Calculated properties

Calculations on ordered Cs2Rb0.5K0.5Sb (P-62m, no. 189) with r2SCAN yield a hole effective mass (harmonic mean over directions) of 1.356 mₑ.